DFT results

CsLiSe in P-6m2; RPA@r2SCAN; ΔEf -1.4 eV/atom
K3RbCl4F4 in Amm2; r2SCAN; ΔEf -2.0 eV/atom